compound & space group & case & theory & remark & result & experiment \\
\hline
Eu2 F1 H1 Li2 Te2 & #115 & superlattice, 1/1 stacking & r2SCAN meta-GGA & - & transverse sound velocity vt of the polycrystalline aggregate 2.136 km/s; Debye temperature derived from elastic moduli 254.2 K & - \\
CdNiSn2N4 & I-4 & 1 + 1 superlattice & WC & - & computed band-gap energy 0.0 eV & - \\
Fe2 Mn1 & #69 & - & DFT (PBEsol) & - & ΔEf 0.1 eV/atom & - \\
Au1 Ni2 Pd3 & #65 & - & PET-OMat-S (machine-learned potential) & - & average volume per atom 14 A^3/atom & - \\
TbYCuInC & Pmmm & 1 + 1 superlattice & SevenNet-0 (machine-learned potential) & - & K0 84 GPa & - \\
Pb3 Se2 Sn1 Te2 & #8 & - & r2SCAN meta-GGA & doubtful & conduction-band effective mass 0.22 mₑ & - \\
RbScS2 & R3m & - & r2SCAN meta-GGA & doubtful & harmonic average of the effective mass of holes over crystal directions 0.590 mₑ & - \\
Co3 Pd1 Pt1 & #44 & - & r2SCAN meta-GGA & - & magnetization M 1.3 μB/atom & - \\
Hf1 N2 Zr1 & #194 & - & LAK & doubtful: it includes the strain energy of another functional's geometry & ΔEf -1.9 eV/atom & - \\
La1 Pd2 Zr2 & #139 & - & MVS & - & density of electronic states g(E) within roughly 0.4 eV on either side of the Fermi level 0.817 states/eV per atom & - \\
Cu1 Pt1 Sc3 & #13 & superlattice, 2/2 stacking & r2SCAN meta-GGA & - & average volume per atom 20 A^3/atom & - \\
V4 W1 & #87 & - & DFT (PBEsol) & - & ΔEf 0.0 eV/atom & - \\
Mn2 S1 Se2 & - & 2D sheet, bilayer, 180° twist, Se on top of Se & r²SCAN+rVV10 & - & magnetization M 1.6 μB/atom & - \\
wurtzite ZnS & #186 & - & DFT-LDA & - & computed band-gap energy 1.9 eV & band gap = 3.91 eV (2H, 2 K, gap at Gamma) \\
Al4 As1 Au3 Ba2 & #115 & - & r²SCAN+rVV10 & - & density of electronic states g(E) within roughly 0.4 eV on either side of the Fermi level 0.489 states/eV per atom & - \\
Br4 Cu1 In1 & #82 & - & HSE06 hybrid DFT & - & computed band-gap energy 2.9 eV & - \\